First-principles data

| Formula | Space group | Theory | Result |
|---|---|---|---|
| SnSi7 | Amm2 | DFT-r2SCAN | shear modulus (Hill average) 60.00 GPa; Young's modulus (Hill average) 146.2 GPa; Poisson's ratio (Hill average) 0.218; Vickers hardness (empirical estimate) 9.061 GPa; longitudinal speed of sound in a polycrystal 7.434 km/s |
| Ag2 Cd1 S4 Zr1 | I-42m | PET-MAD-S 1.6+D3(BJ) (machine-learned potential) | shear modulus (Hill average) 8.56 GPa; Young's modulus (Hill average) 24.52 GPa; elastic constant C11 69.86 GPa; elastic constant C12 60.34 GPa; elastic constant C13 55.29 GPa; elastic constant C33 68.02 GPa |
| cubic perovskite cesium magnesium chloride | - | DFT-PBEsol | shear modulus (Hill average) 21.89 GPa; Young's modulus (Hill average) 54.50 GPa; elastic constant C11 63.72 GPa; elastic constant C12 21.50 GPa; elastic constant C44 22.43 GPa |
| CdZn4S4Se | Imm2 | PET-OMat-S (machine-learned potential) | shear modulus (Hill average) 28.27 GPa; Young's modulus (Hill average) 73.70 GPa; Poisson's ratio (Hill average) 0.303; longitudinal speed of sound in a polycrystal 4.776 km/s; transverse speed of sound in a polycrystal 2.537 km/s; elastic Debye temperature 301.4 K |
| Mg2 S1 Te3 Zn2 | Pm | PET-OMat-S (machine-learned potential) | shear modulus (Hill average) 16.40 GPa; Young's modulus (Hill average) 43.25 GPa; Poisson's ratio (Hill average) 0.319; longitudinal speed of sound in a polycrystal 3.827 km/s; transverse speed of sound in a polycrystal 1.974 km/s; elastic Debye temperature 213.4 K |
| Cs2PdSe2 | Immm | PET-OMAD-S (machine-learned potential) | shear modulus (Hill average) 12.40 GPa; Young's modulus (Hill average) 32.32 GPa; Poisson's ratio (Hill average) 0.304; longitudinal speed of sound in a polycrystal 2.788 km/s; transverse speed of sound in a polycrystal 1.480 km/s; elastic Debye temperature 156.6 K |
| K2PtF4 | P4/mmm | PET-MAD-S 1.6 (machine-learned potential) | shear modulus (Hill average) 12.61 GPa; Young's modulus (Hill average) 32.45 GPa; elastic constant C11 46.45 GPa; elastic constant C12 16.89 GPa; elastic constant C13 16.07 GPa; elastic constant C33 38.43 GPa |
| Cd3InGa2Sb3S3 | Cm | DFT-PBEsol | shear modulus (Hill average) 22.38 GPa; Young's modulus (Hill average) 58.74 GPa; highest zone-centre vibration of the computed cell 300.7 cm⁻¹; energy of mixing from CdGaSbS and CdInSbS in the R3m structure -1.014 meV/atom; Poisson's ratio (Hill average) 0.312; longitudinal speed of sound in a polycrystal 3.943 km/s |
| Al3 Au2 Cu1 Hf1 Ti2 | Amm2 | SevenNet-0 (machine-learned potential) | shear modulus (Hill average) 17.41 GPa; Young's modulus (Hill average) 50.07 GPa; Poisson's ratio (Hill average) 0.438; longitudinal speed of sound in a polycrystal 4.194 km/s; transverse speed of sound in a polycrystal 1.393 km/s; elastic Debye temperature 184.6 K |
| ZrTiNSe | P-6m2 | MACE-MPA-0 (machine-learned potential) | shear modulus (Hill average) 70.69 GPa; Young's modulus (Hill average) 182.0 GPa; elastic constant C11 222.3 GPa; elastic constant C12 94.52 GPa; elastic constant C13 102.0 GPa; elastic constant C33 243.9 GPa |
| Au1 Cl1 Cs1 F2 | C2/m | PET-MAD-S 1.6 (machine-learned potential) | shear modulus (Hill average) 4.33 GPa; Young's modulus (Hill average) 11.64 GPa; Poisson's ratio (Hill average) 0.343; longitudinal speed of sound in a polycrystal 1.910 km/s; transverse speed of sound in a polycrystal 0.934 km/s; elastic Debye temperature 104.2 K |
| Li2AuAs | P63/mmc | PET-OMat-S (machine-learned potential) | shear modulus (Hill average) 23.93 GPa; Young's modulus (Hill average) 61.98 GPa; elastic constant C11 116.9 GPa; elastic constant C12 66.15 GPa; elastic constant C13 9.60 GPa; elastic constant C33 78.96 GPa |